First-principles data

Ir6Al2B in No. 225 by r2SCAN → G 137 GPa, Young's modulus 356 GPa
α-samarium by r2SCAN → G 22 GPa, Young's modulus 55 GPa; vs expt.: shear modulus 19.5 GPa (α, 298 K), Young's modulus 49.7 GPa (rhombohedral, 300 K)
Ca2Ni2Rh in No. 71 by r2SCAN → G 37 GPa, Young's modulus 97 GPa
ferroelectric lithium tantalate by r2SCAN+rVV10 → G 95 GPa, Young's modulus 233 GPa; vs expt.: shear modulus 92.02 GPa (trigonal, 298 K, Hill average of single-crystal elastic constants), Young's modulus 200 GPa (approximate value)